Relaxed structures from a DFT study of these cases:
- a Ga vacancy with added 3 H near the interface of amorphous Al2O3 on β-Ga2O3(-201)
- a Ga vacancy near the interface of amorphous Al2O3 on β-Ga2O3(-201)

They can include metastable forms and reference structures, such as a clean host or a free molecule. Learned potentials proposed many of the starting structures, and made any amorphous part.

A periodic cell (Al48Ga59H3O162, charge +5, net moment 3 μB), relaxed in r2SCAN:
272
Lattice="10.5862 0 0 0.3246 10.5813 0 0 0 25.3893" pbc="T T T"
Al 0.449 9.933 0.007
Ga 3.618 6.647 0.179
Ga 5.939 8.583 0.238
Ga 9.869 2.247 0.321
Ga 7.839 0.145 0.434
Ga 1.651 4.225 0.44
O 3.337 4.851 0.801
O 5.404 6.877 0.766
O 7.579 9.079 1.032
O 4.776 9.951 1.023
O 0.943 2.666 1.084
O 0.36 5.508 1.059
O 8.354 6.123 1.123
O 9.588 0.468 1.168
O 3.85 1.9 1.224
O 6.138 4 1.16
O 6.662 1.416 1.277
O 8.686 3.372 1.286
O 2.58 7.694 1.253
O 10.459 8.49 1.278
O 1.843 10.43 1.282
Ga 6.421 5.842 2.021
Ga 4.301 3.764 2.073
Ga 3.168 9.265 2.15
Ga 2.05 1.592 2.217
Ga 1.004 7.175 2.195
Ga 8.672 8.004 2.176
Ga 5.07 0.787 2.408
Ga 9.338 4.94 2.423
Ga 7.237 2.872 2.499
Ga 10.822 10.099 2.607
O 2.73 3.2 3.138
O 4.908 5.29 3.126
O 7.086 7.342 3.124
O 9.856 6.702 3.228
O 3.318 0.359 3.26
O 5.484 2.493 3.324
O 7.646 4.609 3.335
O 2.028 6.034 3.386
O 4.269 8.188 3.371
O 1.475 8.822 3.367
O 9.248 9.423 3.44
O 0.624 1.051 3.484
O 10.47 3.911 3.506
O 6.43 10.239 3.508
O 8.313 1.754 3.594
Ga 3.741 6.497 3.887
Ga 1.607 4.361 4.002
Ga 5.963 8.515 3.994
Ga 7.783 0.078 4.125
Ga 10.002 2.248 4.118
Ga 3.184 0.485 5.112
Ga 9.727 6.87 5.093
Ga 5.386 2.589 5.168
Ga 7.574 4.727 5.185
Ga 1.355 8.94 5.194
O 9.261 5.195 5.721
O 0.815 7.277 5.723
O 3.035 9.416 5.735
O 4.86 0.932 5.755
O 7.055 3.061 5.773
O 3.646 6.599 5.805
O 2.066 1.691 5.933
O 4.23 3.806 5.853
O 1.468 4.486 5.878
O 6.423 5.924 5.924
O 8.573 8.029 5.929
O 5.817 8.686 5.892
O 7.671 0.228 5.969
O 9.866 2.391 5.971
O 10.785 10.143 5.971
Ga 2.667 3.247 6.828
Ga 4.843 5.36 6.792
Ga 0.482 1.141 6.93
Ga 1.872 6.219 6.902
Ga 7.04 7.455 6.941
Ga 4.074 8.314 6.879
Ga 9.203 9.57 6.936
Ga 6.232 10.416 6.94
Ga 8.124 1.99 6.968
Ga 10.274 4.135 6.974
O 3.142 4.981 7.845
O 5.259 7.075 7.935
O 2.516 7.747 7.925
O 9.322 0.77 7.971
O 6.593 1.34 7.993
O 0.929 2.91 7.966
O 8.694 3.55 8.006
O 0.366 5.639 8.005
O 7.402 9.186 7.974
O 4.635 9.9 8.02
O 1.519 0.118 8.179
O 8.053 6.389 8.22
O 10.222 8.516 8.188
O 3.728 2.32 8.27
O 5.776 4.301 8.305
Ga 1.353 8.991 8.561
Ga 3.183 0.615 8.745
Ga 9.759 6.822 8.728
Ga 5.519 2.512 8.782
Ga 7.539 4.729 8.804
Ga 3.643 4.464 9.491
H 4.292 9.103 9.493
Ga 9.213 0.923 9.817
Ga 0.799 3.041 9.817
Ga 5.231 7.132 9.79
Ga 7.29 9.364 9.828
O 4.174 8.58 10.327
O 9.01 9.809 10.32
O 0.316 1.36 10.415
O 6.88 7.648 10.411
O 2.473 3.505 10.461
O 4.623 5.58 10.518
O 1.3 9.087 10.472
O 3.101 0.653 10.628
O 7.993 2.072 10.603
O 5.248 2.792 10.628
O 10.16 4.176 10.621
O 9.777 6.945 10.614
O 6.156 10.57 10.626
O 7.453 4.879 10.691
H 2.022 8.537 10.821
Ga 10.003 8.783 11.526
Ga 8.603 3.557 11.64
Ga 1.395 0.284 11.689
Ga 6.472 1.476 11.669
Ga 3.524 2.384 11.708
Ga 7.818 6.625 11.734
Ga 4.602 9.991 11.715
Ga 5.716 4.506 11.77
Ga 10.581 5.617 11.757
O 0.616 7.447 12.486
O 10.69 10.258 12.52
O 8.542 8.162 12.612
O 4.747 1.171 12.719
O 1.973 1.845 12.667
O 6.92 3.26 12.736
O 4.133 3.948 12.681
O 6.295 6.057 12.745
O 2.946 9.667 12.727
O 7.556 0.417 12.833
O 1.291 4.735 12.75
O 9.032 5.402 12.819
O 5.71 8.89 12.826
O 9.711 2.58 12.867
O 3.522 6.854 12.88
H 2.94 7.636 12.879
Ga 9.257 0.867 13.359
Ga 0.817 3.047 13.383
Ga 2.96 5.143 13.412
Ga 7.396 9.335 13.435
Ga 5.21 7.295 13.55
O 0.967 7.916 13.66
Al 4.687 1.189 14.526
Al 6.881 3.361 14.546
Al 2.792 9.704 14.529
Al 9.098 5.495 14.656
O 6.313 1.737 14.982
O 4.484 10.153 15.014
O 1.275 0.291 15.11
O 8.525 3.851 15.102
O 9.095 0.966 15.198
O 0.864 3.07 15.244
O 5.664 4.52 15.206
O 2.868 5.01 15.204
O 10.757 5.809 15.184
O 3.555 2.304 15.327
O 7.977 6.678 15.341
O 7.284 9.482 15.277
O 5.316 7.379 15.374
O 2.369 8.294 15.508
Al 0.75 7.464 15.554
O 10.027 8.692 15.635
Al 6.406 6.057 15.949
Al 1.903 1.722 15.969
Al 7.318 0.666 16.097
Al 4.08 3.886 16.07
Al 1.267 4.715 16.245
Al 5.545 9.077 16.243
Al 10.527 10.368 16.235
Al 9.544 2.709 16.282
Al 8.408 8.309 16.483
O 5.749 0.196 17.144
O 0.104 1.451 17.094
O 7.918 2.232 17.102
O 10.393 4.092 17.221
O 1.261 6.977 17.26
O 8.725 10.22 17.271
O 2.615 4.151 17.38
O 6.847 5.235 17.431
O 6.725 8.112 17.382
Al 2.422 8.429 17.395
O 4.055 9.172 17.426
O 1.089 9.63 17.513
O 2.644 1.147 17.551
O 5.053 3.478 17.675
O 9.182 7.155 17.753
Al 4.155 0.275 17.944
Al 6.926 3.405 18.117
Al 1.108 0.602 18.282
Al 8.096 5.92 18.425
Al 7.65 0.519 18.736
Al 3.763 4.137 18.702
Al 10.74 7.381 18.672
Al 10.162 4.109 18.948
O 8.408 4.249 19.021
O 6.612 1.933 19.237
Al 6.6 8.28 19.152
O 2.197 8.017 19.409
O 4.132 5.583 19.646
O 10.686 5.753 19.56
O 4.349 0.51 19.704
O 7.548 9.642 19.73
O 9.1 0.816 19.837
O 7.411 6.803 19.783
O 4.933 8.356 19.779
O 1.03 0.245 19.943
O 0.448 2.897 19.878
O 10.267 8.611 19.898
O 3.462 2.986 20.011
Al 3.606 7.202 20.109
Al 5.169 2.138 20.307
Al 1.925 3.112 20.838
Al 1.184 9.137 20.83
Al 4.37 9.747 20.784
Al 8.995 9.536 20.93
Al 10.542 1.345 20.974
O 5.81 3.787 20.978
Al 0.299 5.821 21.312
Al 4.99 5.336 21.363
Al 7.928 6.483 21.447
O 1.644 4.679 21.692
O 2.845 9.443 21.712
O 9.211 5.246 21.84
O 4.033 6.877 21.801
O 0.898 7.361 21.928
O 10.538 10.255 21.882
O 5.372 1.558 21.989
O 1.545 1.839 21.953
O 8.596 8.028 21.963
O 5.454 9.385 22.12
O 9.447 2.216 22.206
O 6.358 6.276 22.166
O 7.794 0.005 22.253
Al 6.136 0.129 22.666
Al 5.638 3.193 22.759
O 4.289 4.414 22.816
Al 5.414 7.693 22.844
Al 8.879 3.751 22.898
Al 9.216 0.652 23.222
Al 2.632 4.756 23.193
O 7.192 3.711 23.535
Al 3.062 9.407 23.522
Al 1.716 1.72 23.681
Al 0.947 7.382 23.684
Al 8.588 8.294 23.718
O 6.841 8.13 24.012
O 3.026 0.522 24.074
O 2.058 3.392 24.158
O 2.146 6.142 24.193
O 9.835 7.037 24.206
O 4.209 8.159 24.188
O 1.482 8.961 24.215
O 0.212 1.023 24.33
O 5.899 0.156 24.428
O 9.774 4.139 24.385
O 9.375 9.737 24.39
O 5.319 2.345 24.452
O 8.265 1.649 24.649
Al 4.391 0.911 25.187
Al 6.928 2.893 25.224
Al 9.569 5.652 25.267

A periodic cell (Al48Ga59H3O162, charge +5, net moment 3 μB), relaxed in r2SCAN:
272
Lattice="10.5862 0 0 0.3246 10.5813 0 0 0 25.3893" pbc="T T T"
Al 0.457 9.933 0.003
Ga 3.626 6.644 0.173
Ga 5.946 8.581 0.235
Ga 9.878 2.246 0.317
Ga 7.848 0.144 0.43
Ga 1.662 4.221 0.44
O 3.348 4.849 0.796
O 5.412 6.874 0.76
O 7.588 9.077 1.025
O 4.783 9.949 1.016
O 0.953 2.662 1.081
O 0.372 5.505 1.053
O 8.366 6.122 1.117
O 9.597 0.467 1.163
O 3.858 1.897 1.22
O 6.149 4 1.154
O 2.588 7.691 1.246
O 6.671 1.416 1.269
O 8.7 3.371 1.286
O 10.469 8.486 1.271
O 1.851 10.426 1.277
Ga 6.43 5.839 2.014
Ga 4.309 3.763 2.07
Ga 3.176 9.261 2.144
Ga 2.058 1.589 2.215
Ga 1.014 7.169 2.188
Ga 8.683 7.999 2.167
Ga 5.076 0.785 2.402
Ga 9.35 4.935 2.418
Ga 7.247 2.871 2.492
Ga 10.832 10.094 2.602
O 2.74 3.197 3.133
O 4.918 5.288 3.124
O 7.096 7.336 3.112
O 9.87 6.697 3.22
O 3.325 0.353 3.255
O 5.493 2.491 3.315
O 7.656 4.606 3.33
O 2.038 6.028 3.382
O 4.277 8.182 3.363
O 1.485 8.816 3.362
O 9.257 9.418 3.432
O 0.631 1.045 3.478
O 10.483 3.908 3.503
O 6.44 10.233 3.491
O 8.323 1.752 3.585
Ga 3.749 6.494 3.886
Ga 1.621 4.356 4.005
Ga 5.973 8.509 3.981
Ga 7.791 0.075 4.107
Ga 10.012 2.245 4.111
Ga 3.192 0.475 5.109
Ga 9.746 6.858 5.083
Ga 5.393 2.58 5.158
Ga 7.582 4.718 5.178
Ga 1.373 8.927 5.189
O 4.875 0.919 5.733
O 9.268 5.188 5.714
O 0.83 7.266 5.723
O 3.05 9.404 5.735
O 7.06 3.053 5.764
O 3.652 6.587 5.805
O 2.068 1.683 5.917
O 4.233 3.784 5.856
O 1.481 4.477 5.879
O 6.428 5.902 5.931
O 8.588 8.014 5.91
O 5.84 8.666 5.871
O 7.685 0.222 5.95
O 9.875 2.385 5.964
O 10.805 10.129 5.973
Ga 2.676 3.217 6.844
Ga 4.839 5.343 6.782
Ga 0.5 1.132 6.928
Ga 1.885 6.203 6.904
Ga 7.054 7.443 6.921
Ga 4.09 8.316 6.895
Ga 9.212 9.558 6.914
Ga 6.247 10.402 6.914
Ga 8.134 1.986 6.951
Ga 10.28 4.129 6.962
O 0.938 2.912 7.949
O 3.152 4.954 7.85
O 5.26 7.069 7.922
O 2.524 7.732 7.937
O 7.436 9.176 7.942
O 9.337 0.769 7.952
O 6.617 1.321 7.988
O 8.693 3.548 8.001
O 0.37 5.63 8.005
O 4.704 9.851 8
O 1.548 0.104 8.173
O 8.048 6.382 8.222
O 10.218 8.504 8.178
O 3.735 2.232 8.265
O 5.758 4.271 8.314
Ga 1.346 8.987 8.53
Ga 9.759 6.81 8.726
Ga 3.24 0.502 8.756
Ga 5.513 2.469 8.775
Ga 7.526 4.72 8.805
Ga 3.712 4.457 9.489
Ga 9.194 0.96 9.787
Ga 0.815 3.101 9.791
Ga 5.2 7.202 9.75
Ga 7.309 9.383 9.783
O 9.014 9.842 10.306
O 0.302 1.414 10.362
O 2.509 3.49 10.431
O 6.848 7.699 10.396
O 4.66 5.607 10.498
O 1.292 9.118 10.456
O 5.84 0.005 10.588
O 3.092 0.555 10.65
O 7.993 2.107 10.596
O 5.239 2.783 10.625
O 10.17 4.215 10.61
O 9.778 6.973 10.611
O 7.453 4.905 10.693
O 4.026 8.338 10.691
H 2.033 8.552 10.732
H 3.776 7.698 11.427
Ga 9.994 8.801 11.516
Ga 1.334 0.356 11.584
Ga 8.612 3.594 11.64
Ga 6.481 1.51 11.664
Ga 3.536 2.422 11.726
Ga 7.795 6.659 11.724
Ga 4.677 10.001 11.659
Ga 5.712 4.559 11.795
Ga 10.588 5.651 11.766
O 0.59 7.482 12.512
O 10.699 10.293 12.489
O 1.974 1.831 12.638
O 8.529 8.193 12.596
O 4.732 1.164 12.711
O 6.917 3.279 12.73
O 4.125 3.984 12.678
O 1.314 4.758 12.725
H 2.801 8.663 12.72
O 7.559 0.438 12.822
O 9.734 2.602 12.849
O 9.029 5.422 12.81
O 6.296 6.106 12.758
O 2.915 9.637 12.831
O 3.466 6.975 12.881
O 5.696 8.935 12.86
Ga 9.263 0.895 13.353
Ga 0.848 3.077 13.366
Ga 2.981 5.282 13.374
Ga 7.39 9.355 13.443
Ga 5.127 7.316 13.55
O 0.96 7.947 13.679
Al 4.686 1.211 14.523
Al 6.882 3.378 14.541
Al 9.098 5.518 14.645
Al 2.8 9.725 14.681
O 6.313 1.751 14.971
O 4.49 10.184 15.044
O 1.278 0.326 15.138
O 8.527 3.873 15.086
O 9.099 0.986 15.192
O 0.859 3.091 15.228
O 5.664 4.538 15.188
O 2.859 5.027 15.172
O 10.754 5.834 15.179
O 3.549 2.323 15.313
O 7.98 6.7 15.338
O 7.293 9.506 15.285
O 5.322 7.409 15.38
Al 0.746 7.483 15.574
O 2.363 8.298 15.572
O 10.024 8.713 15.651
Al 6.401 6.074 15.925
Al 1.899 1.765 15.986
Al 4.071 3.917 16.037
Al 7.317 0.69 16.1
Al 1.269 4.732 16.219
Al 9.542 2.736 16.269
Al 5.551 9.089 16.262
Al 10.506 10.392 16.265
Al 8.401 8.316 16.473
O 0.1 1.485 17.101
O 7.91 2.264 17.076
O 5.756 0.215 17.155
O 10.393 4.115 17.208
O 1.235 6.995 17.288
O 8.731 10.254 17.277
O 2.611 4.162 17.358
O 6.833 5.253 17.415
O 6.73 8.138 17.39
O 4.048 9.198 17.436
Al 2.406 8.443 17.455
O 1.086 9.664 17.528
O 2.646 1.179 17.558
O 5.047 3.492 17.653
O 9.159 7.161 17.75
Al 4.156 0.298 17.948
Al 6.914 3.418 18.097
Al 1.109 0.637 18.289
Al 8.077 5.924 18.418
Al 7.644 0.528 18.745
Al 3.76 4.147 18.682
Al 10.698 7.376 18.673
Al 10.156 4.117 18.936
O 8.4 4.256 19.005
O 6.608 1.948 19.225
Al 6.608 8.29 19.158
O 2.225 8.047 19.414
O 4.133 5.59 19.637
O 10.672 5.758 19.563
O 4.351 0.522 19.708
O 7.555 9.65 19.736
O 9.1 0.832 19.838
O 7.41 6.807 19.784
O 4.944 8.365 19.78
O 1.036 0.258 19.946
O 0.45 2.906 19.866
O 10.272 8.617 19.896
O 3.464 2.998 19.998
Al 3.621 7.209 20.107
Al 5.17 2.15 20.304
Al 1.927 3.121 20.828
Al 1.193 9.146 20.824
Al 4.372 9.755 20.783
Al 9.001 9.541 20.933
Al 10.545 1.353 20.973
O 5.814 3.794 20.976
Al 0.299 5.824 21.313
Al 4.993 5.34 21.36
Al 7.93 6.484 21.447
O 1.646 4.684 21.688
O 2.85 9.452 21.713
O 9.211 5.248 21.841
O 4.039 6.881 21.798
O 1.548 1.851 21.947
O 0.903 7.364 21.922
O 10.543 10.26 21.879
O 5.379 1.564 21.984
O 8.601 8.029 21.961
O 5.458 9.39 22.119
O 9.45 2.22 22.203
O 6.361 6.278 22.166
O 7.8 0.01 22.252
Al 6.141 0.135 22.662
Al 5.641 3.198 22.757
O 4.291 4.417 22.811
Al 5.42 7.697 22.842
Al 8.882 3.754 22.898
Al 9.222 0.655 23.221
Al 2.634 4.758 23.188
O 7.195 3.712 23.533
Al 3.068 9.409 23.52
Al 1.722 1.723 23.675
Al 0.956 7.384 23.679
Al 8.595 8.294 23.717
O 6.847 8.133 24.008
O 3.031 0.525 24.069
O 2.062 3.394 24.155
O 2.154 6.145 24.188
O 9.843 7.037 24.201
O 4.215 8.161 24.184
O 1.488 8.963 24.21
O 0.219 1.024 24.325
O 5.905 0.161 24.423
O 5.321 2.347 24.447
O 9.78 4.138 24.381
O 9.383 9.737 24.385
O 8.272 1.651 24.646
Al 4.397 0.912 25.182
Al 6.931 2.889 25.219
Al 9.579 5.651 25.262

A periodic cell (Al48Ga59H3O162, charge +5, net moment 3 μB), relaxed in r2SCAN:
272
Lattice="10.5862 0 0 0.3246 10.5813 0 0 0 25.3893" pbc="T T T"
Al 0.445 9.93 0.007
Ga 5.958 8.68 0.132
Ga 3.668 6.661 0.187
Ga 9.87 2.252 0.332
Ga 7.804 0.141 0.406
Ga 1.687 4.221 0.453
O 3.372 4.862 0.801
O 5.429 6.948 0.779
O 7.597 9.07 1.033
O 0.972 2.659 1.081
O 6.201 4.023 1.148
O 0.395 5.506 1.061
O 8.387 6.13 1.133
O 4.756 9.956 1.08
O 9.573 0.466 1.159
O 6.652 1.437 1.248
O 3.873 1.913 1.222
O 2.602 7.695 1.25
O 10.477 8.487 1.272
O 1.837 10.432 1.284
O 8.807 3.381 1.389
Ga 6.451 5.879 1.982
Ga 4.34 3.762 2.052
Ga 3.204 9.277 2.118
Ga 2.08 1.597 2.208
Ga 1.031 7.18 2.184
Ga 8.693 8.009 2.157
Ga 5.069 0.788 2.381
Ga 9.378 4.944 2.443
Ga 7.272 2.897 2.454
Ga 10.844 10.109 2.595
O 2.766 3.211 3.144
O 4.946 5.301 3.115
O 7.127 7.337 3.144
O 9.894 6.709 3.229
O 3.321 0.382 3.268
O 5.514 2.511 3.3
O 7.676 4.623 3.349
O 2.052 6.05 3.401
O 4.275 8.208 3.393
O 1.492 8.825 3.362
O 9.277 9.423 3.446
O 0.636 1.06 3.485
O 6.442 10.262 3.506
O 8.313 1.78 3.607
O 10.509 3.944 3.561
Ga 3.773 6.505 3.861
Ga 5.988 8.526 3.949
Ga 1.654 4.37 4.008
Ga 7.804 0.09 4.083
Ga 10.016 2.266 4.088
Ga 3.218 0.502 5.102
Ga 5.416 2.612 5.128
Ga 9.776 6.874 5.078
Ga 7.606 4.737 5.177
Ga 1.401 8.94 5.178
O 4.895 0.963 5.74
O 3.064 9.44 5.75
O 7.063 3.087 5.796
O 9.28 5.222 5.752
O 3.678 6.609 5.804
O 0.847 7.293 5.754
O 7.714 0.233 5.943
O 2.108 1.707 5.938
O 4.275 3.81 5.88
O 1.512 4.504 5.894
O 5.871 8.674 5.863
O 9.897 2.408 5.963
O 6.479 5.896 6.021
O 8.635 8.016 5.954
O 10.843 10.143 5.986
Ga 2.708 3.253 6.834
Ga 4.844 5.386 6.79
Ga 0.535 1.148 6.914
Ga 8.165 2.005 6.918
Ga 1.92 6.226 6.908
Ga 7.085 7.467 6.942
Ga 4.121 8.341 6.864
Ga 9.252 9.576 6.907
Ga 6.28 10.42 6.867
Ga 10.304 4.147 6.955
O 9.363 0.793 7.937
O 0.959 2.921 7.947
O 3.183 4.976 7.874
O 5.272 7.099 7.945
O 2.561 7.756 7.934
O 7.454 9.19 7.933
O 6.669 1.327 7.99
O 8.691 3.574 8.012
O 0.411 5.634 8.026
O 4.748 9.898 7.965
O 1.583 0.144 8.196
O 10.26 8.559 8.228
O 3.781 2.293 8.314
O 8.097 6.439 8.311
O 5.726 4.329 8.44
Ga 1.407 9.016 8.559
Ga 3.289 0.526 8.747
Ga 9.836 6.849 8.712
Ga 5.587 2.471 8.781
Ga 7.545 4.767 8.809
Ga 3.793 4.356 9.462
Ga 9.171 0.99 9.748
Ga 5.057 7.411 9.739
Ga 0.843 3.067 9.774
Ga 7.267 9.388 9.751
O 8.97 9.874 10.27
O 0.272 1.409 10.382
O 6.786 7.713 10.411
O 2.498 3.537 10.461
O 3.956 8.578 10.545
O 1.427 9.124 10.494
O 5.842 0.044 10.562
O 3.102 0.661 10.644
O 7.951 2.099 10.591
O 5.229 2.865 10.624
O 10.131 4.16 10.562
O 4.501 5.738 10.577
H 2.355 8.708 10.614
O 7.437 4.909 10.722
O 10.028 7.038 10.65
H 3.969 6.143 11.388
Ga 9.921 8.832 11.432
Ga 1.337 0.304 11.538
Ga 8.599 3.551 11.632
Ga 4.672 9.963 11.585
Ga 6.477 1.467 11.696
Ga 3.504 2.363 11.698
Ga 10.592 5.554 11.67
Ga 7.709 6.643 11.734
Ga 5.741 4.459 11.856
H 2.847 8.656 12.548
O 10.685 10.215 12.476
O 1.947 1.779 12.645
O 1.203 7.297 12.64
O 8.523 8.163 12.553
O 4.74 1.132 12.694
O 4.124 3.9 12.687
O 1.27 4.709 12.738
O 3.554 6.719 12.726
O 7.567 0.377 12.809
O 9.709 2.546 12.833
O 6.942 3.232 12.761
O 9.071 5.462 12.78
O 6.281 6.04 12.788
O 5.686 8.891 12.833
O 2.872 9.593 12.824
Ga 9.257 0.837 13.363
Ga 0.814 3.008 13.365
Ga 2.965 5.142 13.425
Ga 7.367 9.314 13.448
Ga 5.094 7.288 13.523
O 0.509 7.879 13.466
Al 4.66 1.169 14.509
Al 6.902 3.335 14.59
Al 9.106 5.537 14.619
Al 2.753 9.695 14.664
O 6.29 1.709 14.94
O 8.559 3.89 15.04
O 4.446 10.135 14.998
O 1.25 0.318 15.126
O 9.081 0.974 15.188
O 0.845 3.081 15.225
O 5.659 4.495 15.194
O 2.856 4.99 15.209
O 10.765 5.88 15.189
O 3.533 2.29 15.312
O 7.958 6.692 15.315
O 7.27 9.479 15.284
O 5.288 7.38 15.354
O 2.236 8.247 15.474
Al 0.649 7.506 15.739
O 9.959 8.733 15.679
Al 6.379 6.049 15.91
Al 1.882 1.74 15.987
Al 7.255 0.695 16.135
Al 4.073 3.865 16.071
Al 1.266 4.694 16.224
Al 5.505 9.076 16.247
Al 9.521 2.754 16.26
Al 10.454 10.411 16.294
Al 8.34 8.303 16.47
O 7.853 2.332 16.976
O 5.664 0.198 17.082
O 0.062 1.497 17.104
O 10.382 4.129 17.205
O 8.681 10.301 17.304
O 2.593 4.125 17.371
O 6.814 5.247 17.407
O 1.209 7.025 17.372
O 6.697 8.138 17.388
O 3.989 9.176 17.394
Al 2.362 8.457 17.54
O 1.059 9.69 17.526
O 2.611 1.167 17.562
O 5.032 3.468 17.66
O 9.135 7.143 17.731
Al 4.114 0.272 17.949
Al 6.894 3.396 18.101
Al 1.068 0.667 18.317
Al 8.065 5.892 18.416
Al 3.743 4.111 18.704
Al 10.629 7.353 18.727
Al 7.69 0.488 18.84
Al 10.15 4.093 18.948
O 8.389 4.221 18.986
O 6.616 1.895 19.191
Al 6.614 8.266 19.172
O 2.251 8.074 19.439
O 4.113 5.572 19.62
O 10.632 5.742 19.584
O 4.352 0.483 19.696
O 0.466 2.879 19.849
O 7.434 6.79 19.778
O 4.948 8.354 19.759
O 7.58 9.607 19.764
O 9.14 0.842 19.857
O 10.273 8.611 19.914
O 1.04 0.238 19.963
O 3.446 2.951 19.997
Al 3.633 7.198 20.118
Al 5.181 2.094 20.315
Al 1.926 3.105 20.848
Al 4.406 9.732 20.811
O 5.792 3.732 20.94
Al 1.208 9.124 20.859
Al 10.551 1.329 21.009
Al 9.006 9.502 20.998
Al 4.982 5.292 21.336
Al 0.285 5.813 21.341
Al 7.931 6.452 21.456
O 1.625 4.672 21.687
O 2.873 9.451 21.732
O 9.208 5.219 21.849
O 4.044 6.859 21.793
O 0.914 7.36 21.925
O 10.546 10.237 21.897
O 5.384 1.487 21.987
O 1.537 1.839 21.968
O 8.627 7.984 21.973
O 6.349 6.219 22.109
O 5.509 9.327 22.112
O 9.445 2.202 22.209
O 8.116 10.565 22.279
O 4.247 4.384 22.735
Al 6.136 0.078 22.763
Al 5.584 3.144 22.778
Al 5.449 7.639 22.848
Al 8.857 3.731 22.915
Al 9.209 0.642 23.246
Al 2.626 4.757 23.188
O 7.169 3.711 23.488
Al 3.09 9.416 23.547
Al 1.73 1.718 23.706
Al 0.982 7.382 23.692
Al 8.604 8.237 23.743
O 6.89 7.948 24.001
O 3.05 0.531 24.083
O 2.045 3.403 24.157
O 2.178 6.148 24.187
O 9.88 7.007 24.208
O 4.236 8.154 24.178
O 1.5 8.967 24.217
O 0.209 1.022 24.332
O 5.255 2.422 24.41
O 9.755 4.114 24.399
O 9.381 9.711 24.385
O 6.211 10.502 24.512
O 8.245 1.662 24.646
Al 4.479 0.971 25.135
Al 6.806 2.879 25.144
Al 9.592 5.632 25.279
